DFT results

According to r²SCAN, cubic carbon (C) (Fd-3m) (relaxed [100] tensile loading at a fixed hydrostatic pressure of 8 GPa, with the pressurized crystal as the stress and strain reference) has a distance between the C-C neighbours that the load stretches most (at 12.5% tensile strain) of 1.593 Å, a distance between the C-C neighbours that the load stretches most (at 15% tensile strain) of 1.607 Å, a distance between the C-C neighbours that the load stretches most (at 17.5% tensile strain) of 1.622 Å, a distance between the C-C neighbours that the load stretches most (at 20% tensile strain) of 1.639 Å, a distance between the C-C neighbours that the load stretches most (at 22.5% tensile strain) of 1.655 Å and a distance between the C-C neighbours that the load stretches most (at 25% tensile strain) of 1.672 Å.